Compound  Space group  Case  Method  Remark  Substitutional energy [eV]
tetragonal MnSb2Yb  P4/nmm  substitutional cadmium impurity at the antimony site (8-fold site), 1 in every 16 substituted  MS1  doubtful: it includes the strain energy of another functional's geometry  0.42
tetragonal Mg2O4Ti  P4122  substitutional gold impurity at the magnesium site (4-fold site), 1 in every 8 substituted  MACE-MPA-0 (machine-learned potential)  -  6.77
orthorhombic CdGeRb2  Cmcm  substitutional tin impurity at the germanium site, 1 in every 8 substituted  r2SCAN  -  -0.32
tetragonal AgIn2MnSe4  I-42m  substitutional antimony impurity at the selenium site, 1 in every 16 substituted  r²SCAN+rVV10  doubtful: it includes the strain energy of another functional's geometry  0.61
orthorhombic CdCu2S2Se2Sn  Fmm2  substitutional tellurium impurity at the selenium site, 1 in every 8 substituted  HSE06  -  0.52
In5AlAs6  C2  Ga substituting for Al, 1 in 4  r2SCAN  -  0.40
K2NiF4-type Ba2O4Zr  -  substitutional cesium impurity at the barium site, 1 in every 10 substituted  PBEsol  -  4.38
hexagonal MgRh6Si4  P-6m2  substitutional antimony impurity at the silicon site (9-fold site), 1 in every 12 substituted  r²SCAN+SOC  doubtful: it includes the strain energy of another functional's geometry  1.74
monoclinic Mo8P5  Pm  substitutional antimony impurity at the phosphorus site (site 3 of 5), 1 in every 10 substituted  r2SCAN  -  2.86
monoclinic Mo2Ta2W3  C2/m  substitutional titanium impurity at the tantalum site, 1 in every 8 substituted  SevenNet-0 (machine-learned potential)  -  -0.14
tetragonal Ca3HfPd4  P4/mmm  substitutional titanium impurity at the hafnium site, 1 in every 4 substituted  BEEF-vdW  -  0.57
triclinic Hg5MgSeTe5  P1  substitutional phosphorus impurity at the tellurium site (site 2 of 5), 1 in every 15 substituted  r2SCAN  -  1.15
HfTaNb2S8  -  N substituting for S (next to 2 Nb and 1 Ta) in a sheet, 1 in 24  PBEsol  -  0.66
tetragonal AgAs2In3S2  P-4m2  substitutional selenium impurity at the arsenic site, 1 in every 8 substituted  vdW-DF-C09  doubtful: it includes the strain energy of another functional's geometry  -0.12
rhombohedral FeLa2LiO6  R-3  substitutional ruthenium impurity at the iron site, 1 in every 4 substituted  r²SCAN+rVV10  not the ground state  0.93
D022 TaPd3  I4/mmm  Lu substituting for Pd (site 1 of 2), 1 in 27  PET-OMat-S (machine-learned potential)  -  1.02